DFT (PBEsol) run on Heusler TiAlRu2, neutral V_Ti defect, simulation box of 32 atoms finished: mean outward shift of the defect site's first shell of neighbours = -0.064 Å, largest shift of a host atom = 0.064 Å
r2SCAN+D3(BJ) run on ordered MoS0.5Se1.5 [Pmn21], freestanding sheet, 1L finished: mean distance to the nearest neighbour = 2.464 Å, height between the outermost atoms = 3.370 Å, lattice constant a = 3.270 Å, lattice constant b = 5.660 Å
DFT (PBEsol) run on In4AsPSb2 [Pm] (remark: doubtful) finished: elastic Debye temperature = 221.2 K
DFT (PBE) run on Al4PAs2Sb [R3m], (11-20) surface, thickness t = 10.2 Å finished: computed smallest direct gap = 0.866 eV
CHGNet 0.3.0 (machine-learned potential) run on HfNbO4 [I41/a] finished: volume = 11.2 Å³ per atom
PBE+D3(BJ) run on ordered AlSe0.75S0.25 [P3m1], neutral V_Al defect (site 1 of 4), simulation box of 32 atoms finished: mean outward shift of the defect site's first shell of neighbours = -0.660 Å, largest shift of a host atom = 1.151 Å
vdW-DF-cx run on RuRhAl2, film, in (110) orientation,, with a thickness of about 10 Å finished: work function = 4.69 eV
PBE+D3(BJ) run on Ga3PAsSb [Cm], (010) surface, thickness t = 8.2 Å finished: ionization energy = 4.94 eV
r2SCAN meta-GGA run on HfSi4C5 [I-4] finished: lattice constant a = 7.076 Å, lattice constant c = 4.524 Å
PET-OMat-S (machine-learned potential) run on Ti3HfCN3 [R3m] (remark: without LO-TO splitting) finished: highest zone-center phonon = 656 cm⁻¹
DFT (PBEsol) run on hcp aluminum, (11-20) surface, thickness t = 4.3 Å finished: work function = 4.20 eV; vs observed: Al (Fm-3m): work function = 4.24 eV (298 K, contact potential difference)
LAK run on Hg6SSe2Te3 [P3m1], neutral V_Hg defect (site 6 of 6), 36-atom supercell, referenced to the pure elements (remark: doubtful: it includes the strain energy of another functional's geometry) finished: formation energy = 1.09 eV
DFT (PBEsol) run on Fe2CoNiB2 [Fmm2] finished: formation energy = -0.32 eV per atom
GFN1-xTB (tight binding) run on zincblende Si0.5Ge0.5 finished: volume = 23.1 Å³ per atom
DFT-LDA run on cadmium(II) oxide, film, in (110) orientation,, ~14 Å thick, outermost Cd replaced by Ni finished: density of states within about 0.2 eV of the Fermi level = 0.340 states/eV per atom, spin polarisation near the Fermi level = 4.48 %, largest spin moment on one atom = 0.380 μB
WC run on L12 PtAu3, (111) surface, thickness t = 7.0 Å (remark: doubtful: the k-mesh, or the interpolation on it, may be too coarse) finished: density of states within about 0.2 eV of the Fermi level = 0.417 states/eV per atom